First-principles data

compound; space group; system; functional; result
barium magnesium tantalum oxide Ba3MgTa2O9; P-3m1; P = 6 GPa; HSE06; electron effective mass 0.65 electron masses
Sn2SeTe; Pmn21; -; GW (G0W0@r2SCAN); theoretical smallest direct gap 1.153 eV